Calculated properties

Compound; Symmetry; System; Theory; Remark; Isotropic ²⁵Mg hyperfine coupling a [MHz]; Axial ²⁵Mg hyperfine coupling b (A∥ = a + 2b) [MHz]
magnesium oxide; -; N_O–H_i, charge -1, spin 1/2, about Cs symmetry, nucleus: Mg with 1 H at 1.88 Å and 6 O at 2.08 to 2.19 Å, 1.88 Å from the atom with the most spin, mean of 2 alike; r²SCAN on HSE06 geometries; "this charge is never the stable one; the isotropic part lacks core polarization"; 2.18; -0.65
anatase TiO2; I41/amd; Mg on Ti's site next to interstitial H, charge 0, spin 1/2, about Cs symmetry, nucleus: Mg with 6 O at 2.04 to 2.18 Å, part of the defect, 2.18 Å from the atom with the most spin; hybrid DFT (HSE06); "this charge is never the stable one; the isotropic part lacks core polarization"; 1.47; -0.26
gallium nitride; -; Mg_Ga–Mn_Ga, charge 0, spin 3/2, about Cs symmetry, nucleus: Mg with 4 N at 2.02 to 2.12 Å, part of the defect, 3.18 Å from the atom with the most spin; PBEsol on HSE06 geometries; the isotropic part lacks core polarization; -0.66; -0.14
sapphire (aluminum oxide); -; Ge_Al–Mg_Al, charge +1, spin 1/2, about C1 symmetry, nucleus: Mg with 6 O at 1.93 to 2.11 Å, part of the defect, 2.01 Å from the atom with the most spin; PBEsol on HSE06 geometries; "HSE06, which gave the structure, may spread the hole too far; the isotropic part lacks core polarization"; 1.79; -0.34
cubic indium(III) oxide; -; Mg_In–N_O, charge +1, spin 1/2, on the In site with 6 O at a mean 2.19 Å, about C1 symmetry, nucleus: Mg with 5 O at 2.02 to 2.12 Å and 1 N at 2.34 Å, part of the defect, 2.34 Å from the atom with the most spin; DD-PBE0 on HSE06 geometries; the isotropic part lacks core polarization; 4.72; -0.30
4H-SiC; P63mc; Mg on Si's site next to Ti on Si's site, 4H polytype, charge 0, spin 1, on the quasi-cubic site of Si and the quasi-cubic site of Si, about C1 symmetry, nucleus: Mg with 4 C at 2.04 to 2.14 Å, part of the defect, 2.14 Å from the atom with the most spin; PBEsol on HSE06 geometries; "the ground state is unsure; the isotropic part lacks core polarization"; 2.46; 1.28
InGaZnO4; P2/m; Mg on Zn's site next to W on In's site, Ga and Zn ordered in rows, charge +1, spin 1, on the In site with 6 O at a mean 2.19 Å, about C1 symmetry, nucleus: Mg with 5 O at 1.96 to 2.21 Å, part of the defect, 3.57 Å from the atom with the most spin; hybrid DFT (HSE06); "sensitive to the k-mesh; the isotropic part lacks core polarization"; -0.46; -0.11
carbon; Fd-3m; Mg_C–S_C, charge +1, spin 1/2, about C3v symmetry, nucleus: Mg with 9 C at 1.82 to 2.24 Å and 1 S at 2.16 Å, part of the defect, 1.82 Å from the atom with the most spin; PBEsol on HSE06 geometries; the isotropic part lacks core polarization; -72.2; -0.37